Computed values

Crystal	Case	Theory	Remark	Bader effective charge of aluminum in the ground state [e]	Q_Bader of Al (final state, incl. core-hole charge) [e]
a-Al₂O₃ (7.2 F/nm²)	surface Al atom (bonded to F and 2 O, and to F of the adsorbate; 1.0 Å below the adsorbate-free surface's top heavy atom) beside intact adsorbed WF6, surface coverage 0.90 nm⁻²	r²SCAN on r²SCAN+rVV10 geometries	one small patch, and a learned potential made the glass; the surface is metastable, as it has a lower form; a bond of the surface opens	2.50	3.03